Calculated properties

EuNi₂Ge₂ (space group #139) by SevenNet-l3i5 (machine-learned potential) -> V/N 17.2 Å³ per atom